Computed values

- polar o-phase (Pca21) Hf₀.₅Zr₀.₅O₂ (001) layer between two grounded Si-terminated CoSi₂ (001) contacts, 8 cation planes thick, ordered alloy, fluorite-type CoSi2 strained to fit the film, abrupt single-domain model, polarization counted from cubic fluorite, with 1 O added for each outermost cation at its top interface, polarized away from the top interface, at the interface that the polarization points away from: r²SCAN+rVV10 (remark: not checked against measurements; the electrode is strained by up to 5.1%) area-normalised count of contacts from film oxygen to electrode silicon 22.7 per nm², minimum distance between O in the film and Si in the electrode 1.69 angstrom, average O–Si contact length (O in the film, Si in the electrode) 1.74 angstrom, area-normalised count of contacts from film hafnium to electrode silicon 3.8 per nm², minimum distance between Hf in the film and Si in the electrode 3.43 angstrom, average Hf–Si contact length (Hf in the film, Si in the electrode) 3.43 angstrom